Simulation summary

PBE spin-spin tensor predicts that ClV⁺ in strained 3C-SiC (side: Sn, back: Sn, ε = (−2, +2, −2)%) has a D of 1597 MHz and an E of 18.4 MHz.